At the r2SCAN level, TlPb6BiNiSi6O21 (P-1) (remark: the magnetic order is undecided) shows a max. atomic moment of 1.69 Bohr magnetons, a net magnetization of 0.00 T and a min(E$_{non}$-FM) − E$_{FM}$ of 0.0 meV per magnetic atom. According to r²SCANh, of the electrons alone, at long wavelengths, monoclinic Ga$_2$GeSi$_2$As$_2$Se$_2$ (P2$_1$, No. 4) has a refractive index (RI) of 3.123 and a n$_{max}$ − n$_{min}$ of 0.061. At the r²SCAN, from the optical spectrum level, Rh2Ir (Cmcm) shows a conduction-electron plasma energy of 6.28 eV. At the r²SCAN+rVV10 level, Nb(BO3)(TeO3) (P3) shows a B$_0$ of 51 GPa.